Computed values

trigonal tantalum hemicarbide (P-3m1), In dissolved, element-rich limits at μi = μi(pure element) or where a vacancy formation energy reaches zero, other compounds neglected by r2SCAN meta-GGA (remark: this method missed its lab check) -> equilibrium activation energy Q for diffusion via Ta vacancies in the Ta-rich limit, measured from its lowest-energy site 8.51 eV, equilibrium activation energy Q for diffusion via Ta vacancies in the C-rich limit, measured from its lowest-energy site 7.41 eV